DFT results

Within r2SCAN with semicore states, an O atom (bonded to 1 In and 3 Zn at 1.97 to 2.15 Å) (the lower in coupling of 2 such) in amorphous phase of InGaZnO₄ (270 K/ps quench) (pristine, quenched model 1) (remark: such values missed their lab check; a learned potential made the glass) is found to have a ¹⁷O quadrupolar coupling constant C_Q of -1.33 MHz.